DFT results

r2SCAN on HSE06 geometries run on wurtzite AlN (space group P63mc), C on N's site next to Ga on Al's site, charge +1, spin 1, about C1 symmetry, nucleus: Al with 3 N at 1.85 Å and 1 C at 2.15 Å, 2.15 Å from the atom with the most spin finished: quadrupole coupling eQVzz/h of ²⁷Al = 16.9 MHz, net spin on the atom (in its Voronoi cell) = 0.066 electrons